LiBi4Nb3O14 in No. 15 was studied in r²SCAN, where its formation enthalpy equals -2.20 eV per atom. C8H12Br2N5ORe in No. 2 was studied in r2SCAN+rVV10 shifted to the HSE06 gap, where its refractive index for 589 nm light polarised at an angle of 21° to the b-axis equals 1.83, its n (λ = 589 nm, E at 37° to a) equals 1.95 and its principal refractive index at 589 nm (axis inclined 24° to c) equals 2.05. Within r²SCAN, CrSbTe in No. 198 is found to have a mean atomic volume of 24.8 Å³/atom. Within HSE06, Pm(SeO3)F in No. 11 (remark: 4f levels left out) is found to have a theoretical VBM–CBM gap of 5.56 eV. Within r2SCAN+rVV10, In(SeH)Se in No. 7 is found to have a hole effective mass along [001] of 0.58 m_e, a hole mass along the b-axis of 0.87 m_e and an effective hole mass mh along the reciprocal axis a* of 5.5 m_e. strontium metaphosphate (SrP2O6) in No. 2 was studied in r²SCAN, where its electron DOS mass mde equals 0.52 m_e, its effective density of states for electrons at T = 300 K equals 9.4e+18 cm⁻³, its energy of the next conduction band above the lowest one equals 1.83 eV, its effective hole mass equals 5.0 m_e, its valence band DOS mass equals 5.7 m_e and its VB effective density of states at 300 K equals 3.4e+20 cm⁻³. CH4LiO3P in No. 14 was studied in r2SCAN+rVV10, where its ratio of bulk to shear moduli (K/G) equals 2.31, its longitudinal sound velocity vL equals 4.26 km/s, its transverse acoustic velocity equals 2.23 km/s, its mean acoustic wave velocity equals 2.49 km/s, its Debye temperature equals 349 K and its lower limit of lattice thermal conductivity equals 1.1 W m⁻¹ K⁻¹. Within r²SCAN, Ti2PdC in No. 166 is found to have a L* of 72, a CIE 1976 a* coordinate of 0.00, a b* of -2 and a C* value in CIELAB color space of 2. Within r²SCAN, Ru2SbTe3 in Pm is found to have a bare plasma frequency ωpl of 2.01 eV, a root-mean-square Fermi velocity of 3.65 ×10⁵ m/s, a ρ·λ of 46.0 ×10⁻¹⁶ Ω m², a ħω_p,min of 1.54 eV, a maximum plasma frequency of 2.61 eV and a best-axis ρλ of 26.0 ×10⁻¹⁶ Ω m². Within r²SCAN, Mn2FePt in No. 119 is found to have a worst-axis ρ0λ of 14.4 ×10⁻¹⁶ Ω m² and a transport spin polarization of 5 %. Within r2SCAN shifted to the HSE06 gap, KSbBrF3 in No. 2 is found to have a static index of refraction (electronic only) of 1.78, an optical dielectric constant of 3.17, an optical constant n at 589 nm of 1.83, an optical birefringence (λ → ∞) of 0.172, a refractive-index anisotropy at 589 nm of 0.202 and an Abbe coefficient of 23. Within r2SCAN+U+rVV10, CdFeI4 in I-4 is found to have an electron effective mass in the ab plane of 15 m_e and an electron m* (∥ c) of 10 m_e.